First-principles data

Formula  Space group  Case  Functional  Remark  Result  lab value
K2TiRuF6  Fm-3m, #225  -  SevenNet-0 (machine-learned potential)  -  formation energy -2.28 eV atom⁻¹  -
Pd2Al3Sn  Pn-3m, #224  -  PET-OMat-S (machine-learned potential)  -  polycrystalline transverse sound velocity 1.264 km/s; θ_D from elastic constants 160.7 K  -
Pd5In  P-62m, #189  -  vdW-DF3-opt1  -  computed bandgap energy 0.00 eV  -
Ti4GaSi  I422, #97  -  DFT (PBEsol)  -  lowest zone-centre optic mode frequency (negative when imaginary) 110.6 cm⁻¹; phonon resistivity ρ_ph perpendicular to c at room temperature 54.37 uOhm cm; phonon-limited resistivity along the c axis at room temperature 24.77 uOhm cm; λ 0.390; mean free path of electrons at room temperature 3.473 nm  -
TaNb2AsP2  Imm2, #44  -  PET-OMAD-S (machine-learned potential)  -  average volume per atom 16.1 A^3/atom  -
V6Zn2C  Immm, #71  keeping the V6Al2C lattice  DFT (PBEsol)  doubtful  λ 0.257; mean free path of electrons at room temperature 3.717 nm  -
Sc3In2Al2N7  R-3m, #166  -  LAK  -  computed smallest direct gap 1.853 eV  -
AgCuCdSiTe4  I-4, #82  -  r2SCAN+SOC  -  m_e* 0.07 m_e  -
La4Se3SCl4  Pm, #6  -  DFT (PBEsol)  -  lowest zone-centre optic mode frequency (negative when imaginary) 60.33 cm⁻¹  -
Na3UO4  I4/mmm, #139  -  HSE06 hybrid DFT  -  formation energy -2.58 eV atom⁻¹  Na3UO4 (phase not stated): formation enthalpy = -2025.1 kJ/mol (298 K)
GaN  -  uniaxial strain ε = +1.2% along [1-100]  EV93  -  computed smallest direct gap 2.151 eV  unstrained GaN (P63mc): band gap = 3.39 eV (bulk)
RbCsI2Se6  Pm  -  DFT (PBEsol)  -  formation energy -0.45 eV atom⁻¹  -
K2PbZnF6  Fm-3m  -  PET-MAD-S 1.6+D3(BJ) (machine-learned potential)  -  average volume per atom 16.8 A^3/atom  -
In2Ge2ScGaTe6  C2, #5  -  WC  doubtful: it includes the strain energy of another functional's geometry  formation energy -0.37 eV atom⁻¹  -
InGa2NSb2  Cm, #8  -  DFT (PBEsol)  -  average volume per atom 23.0 A^3/atom  -
SnTi2Se6  R-3, #148  -  optB88-vdW+SOC  -  electronic density of states near the Fermi level (within about 0.2 eV) 0.365 states/eV per atom  -